Computed values

r2SCAN predicts that BaMg2Al2 (No. 139) has a density of states at the Fermi level of 0.46 per eV per atom. r2SCAN gives ScRh4CuIn2 (P4/mmm) a density of states at the Fermi level of 0.40 per eV per atom. r2SCAN gives filled skutterudite CeRu4Sb12 a density of states at the Fermi level of 0.31 per eV per atom. r2SCAN predicts that NbZn7 (No. 225) has a density of states at the Fermi level of 0.25 per eV per atom. r2SCAN+rVV10 predicts that Pt3Te8 (No. 148) has a density of states at the Fermi level of 0.51 per eV per atom. r2SCAN gives Sr3In4Al2 (C2/m) a density of states at the Fermi level of 0.34 per eV per atom. r2SCAN predicts that Sc5Ru4Al (No. 123) has a density of states at the Fermi level of 0.54 per eV per atom. r2SCAN predicts that La2PdSi3 (No. 191) has a density of states at the Fermi level of 0.52 per eV per atom.